Calculated properties

compound; space group; method; average volume per atom [Å^3/atom]
intermetallic NiRuBe2; Fm-3m, #225; r2SCAN meta-GGA; 9.7
lithium dysprosium sulfide (LiDyS2); R-3m, #166; r²SCAN+rVV10; 20.2